Simulation summary

Calculations on La on Hf's site next to Sr on Hf's site in monoclinic HfO2 (space group P21/c) with PBE0 yield a binding energy (positive if they attract) (La_Hf(-1) + Sr_Hf(-2) → La_Hf–Sr_Hf(-3)) of -0.25 eV.